Relaxed structures from a DFT study of these cases:
- solid Cr(C17H23)2 (C17H23 has SMILES CC(C)(C)c1c[c-](C(C)(C)C)c2ccccc12); molecular crystal
- gaseous Cr(C17H23)2 (C17H23 has SMILES CC(C)(C)c1c[c-](C(C)(C)C)c2ccccc12)

They can include metastable forms, forms that only their symmetry keeps from distorting, and reference structures, such as a clean host or a free molecule. Many lattices were held, and may come from another functional.

The crystal (Cr(C17H23)2, net moment 8 μB), relaxed in rev-vdW-DF2 with the lattice free:
{"group": "P2_1/c", "cell": {"a": 17.998, "b": 9.594, "c": 17.694, "beta": 115.85}, "sites": [["C", "4e", 0.0099, 0.708, 0.7815], ["C", "4e", 0.0407, 0.6411, 0.9296], ["C", "4e", 0.0451, 0.1288, 0.944], ["C", "4e", 0.0481, 0.5108, 0.4268], ["C", "4e", 0.0794, 0.6739, 0.8692], ["C", "4e", 0.1127, 0.2183, 0.959], ["C", "4e", 0.119, 0.5655, 0.4213], ["C", "4e", 0.126, 0.5443, 0.8621], ["C", "4e", 0.1355, 0.6054, 0.1609], ["C", "4e", 0.138, 0.7024, 0.4], ["C", "4e", 0.1661, 0.7392, 0.1683], ["C", "4e", 0.1666, 0.0038, 0.629], ["C", "4e", 0.1838, 0.1683, 0.9571], ["C", "4e", 0.1886, 0.0259, 0.9371], ["C", "4e", 0.1912, 0.0842, 0.1711], ["C", "4e", 0.2172, 0.6908, 0.3987], ["C", "4e", 0.2295, 0.5199, 0.106], ["C", "4e", 0.2324, 0.7325, 0.6475], ["C", "4e", 0.2515, 0.5532, 0.4252], ["C", "4e", 0.2655, 0.6547, 0.1166], ["C", "4e", 0.2792, 0.0267, 0.1991], ["C", "4e", 0.281, 0.6083, 0.6549], ["C", "4e", 0.2898, 0.1198, 0.8436], ["C", "4e", 0.3175, 0.505, 0.7941], ["C", "4e", 0.324, 0.0085, 0.9134], ["C", "4e", 0.3303, 0.1397, 0.1817], ["C", "4e", 0.3363, 0.7061, 0.1063], ["C", "4e", 0.347, 0.6504, 0.6344], ["C", "4e", 0.3657, 0.6037, 0.3828], ["C", "4e", 0.3716, 0.5272, 0.0198], ["C", "4e", 0.3891, 0.0776, 0.9933], ["C", "4e", 0.4032, 0.6146, 0.1007], ["C", "4e", 0.436, 0.5159, 0.1776], ["C", "4e", 0.4756, 0.7043, 0.105], ["Cr", "4e", 0.2356, 0.6622, 0.5242], ["H", "4e", 0.0053, 0.0767, 0.0857], ["H", "4e", 0.0072, 0.2171, 0.5761], ["H", "4e", 0.0105, 0.6714, 0.5544], ["H", "4e", 0.0113, 0.5375, 0.9156], ["H", "4e", 0.0256, 0.1998, 0.2163], ["H", "4e", 0.0334, 0.1195, 0.7429], ["H", "4e", 0.0352, 0.7288, 0.736], ["H", "4e", 0.0837, 0.0453, 0.3397], ["H", "4e", 0.0872, 0.5835, 0.181], ["H", "4e", 0.0877, 0.6407, 0.9952], ["H", "4e", 0.1083, 0.1717, 0.4725], ["H", "4e", 0.1406, 0.1084, 0.6229], ["H", "4e", 0.1415, 0.6794, 0.694], ["H", "4e", 0.1527, 0.5606, 0.8174], ["H", "4e", 0.153, 0.0172, 0.1904], ["H", "4e", 0.1597, 0.0961, 0.1024], ["H", "4e", 0.1766, 0.5168, 0.9235], ["H", "4e", 0.1943, 0.1871, 0.2001], ["H", "4e", 0.2348, 0.2395, 0.9677], ["H", "4e", 0.2419, 0.0748, 0.7856], ["H", "4e", 0.2464, 0.7274, 0.8788], ["H", "4e", 0.2535, 0.0667, 0.5831], ["H", "4e", 0.2628, 0.2093, 0.8618], ["H", "4e", 0.2809, 0.5847, 0.8076], ["H", "4e", 0.3048, 0.1612, 0.1139], ["H", "4e", 0.3182, 0.0379, 0.5114], ["H", "4e", 0.3193, 0.0892, 0.3305], ["H", "4e", 0.3228, 0.6442, 0.3207], ["H", "4e", 0.3284, 0.2371, 0.2138], ["H", "4e", 0.3402, 0.1588, 0.8298], ["H", "4e", 0.3527, 0.5947, 0.9642], ["H", "4e", 0.3617, 0.1561, 0.019], ["H", "4e", 0.3809, 0.5455, 0.8162], ["H", "4e", 0.3879, 0.0562, 0.6765], ["H", "4e", 0.3881, 0.6923, 0.4267], ["H", "4e", 0.3955, 0.1094, 0.2043], ["H", "4e", 0.3988, 0.5847, 0.6415], ["H", "4e", 0.4192, 0.5582, 0.3769], ["H", "4e", 0.4209, 0.0002, 0.0428], ["H", "4e", 0.421, 0.0429, 0.5212], ["H", "4e", 0.4359, 0.1305, 0.979], ["H", "4e", 0.4549, 0.7179, 0.5542], ["H", "4e", 0.4579, 0.5766, 0.2364], ["H", "4e", 0.4776, 0.1379, 0.4016], ["H", "4e", 0.4879, 0.0471, 0.679], ["H", "4e", 0.4941, 0.2403, 0.8345]]}

A free molecule (34 C, 1 Cr and 46 H atoms, net moment 2 μB), relaxed in rev-vdW-DF2:
81
pbc="F F F"
H 3.04 2.464 3.455
H 0.721 2.865 4.267
H 3.543 -3.16 -2.098
H 4.285 -2.97 0.271
H 3.47 1.796 1.133
H -1.208 2.581 2.766
H 1.241 -2.584 -2.749
H 2.738 -2.224 2.025
H 3.374 -0.248 -0.956
H 4.223 1.276 -0.586
H 4.375 0.555 -2.193
H 1.673 -0.148 -3.053
H 2.836 0.894 -3.917
H 1.17 1.456 -3.66
H 2.03 3.561 -2.55
H 3.191 3.473 -1.2
H 3.707 3.023 -2.849
H -4.28 2.029 0.858
H -2.889 1.653 1.901
H -3.338 0.537 0.598
H -2.896 1.165 -1.885
H -2.411 2.839 -2.257
H -4.003 2.512 -1.533
H -1.725 4.424 -0.463
H -2.031 4.058 1.25
H -3.402 4.264 0.13
H -1.861 -4.177 -1.362
H -0.621 -3.875 -2.599
H -2.344 -3.868 -3.053
H -2.025 -1.594 -4.066
H -1.522 -0.202 -3.07
H -0.333 -1.431 -3.541
H -3.333 -0.735 -1.284
H -3.533 -2.429 -0.767
H -3.842 -1.971 -2.458
H -2.424 -1.369 3.022
H -1.468 0.134 3.158
H -1.599 -0.979 4.546
H 1.224 -0.07 3.295
H 1.85 -1.695 3.675
H 0.723 -0.907 4.787
H -1.259 -3.615 2.942
H -0.464 -3.247 4.499
H 0.514 -3.729 3.085
H -0.462 1.563 -2.259
H -2.259 -1.375 0.875
C 2.202 2.34 2.766
C 0.882 2.566 3.229
C 2.834 -2.823 -1.339
C 3.255 -2.717 0.01
C 2.445 1.96 1.462
C -0.2 2.398 2.391
C 1.547 -2.491 -1.705
C 2.388 -2.293 0.997
C 3.671 0.728 -1.362
C 1.998 0.893 -3.201
C 2.87 2.983 -2.133
C -3.264 1.6 0.87
C -2.946 2.205 -1.532
C -2.379 3.865 0.225
C -1.627 -3.589 -2.263
C -1.377 -1.28 -3.231
C -3.191 -1.781 -1.59
C -1.511 -0.926 3.449
C 0.963 -1.048 3.72
C -0.371 -3.156 3.404
C 2.452 1.519 -1.872
C -2.361 2.358 -0.119
C -1.729 -2.075 -1.962
C -0.245 -1.671 2.996
C -0.088 1.634 -1.242
C -1.23 -1.543 0.572
C 1.363 1.84 0.545
C 0.009 2.049 1.028
C 0.609 -2.091 -0.714
C 1.032 -2.005 0.674
C 1.301 1.542 -0.874
C -0.91 1.884 -0.081
C -0.802 -1.766 -0.79
C -0.114 -1.624 1.478
Cr 0.13 -0.009 0.066
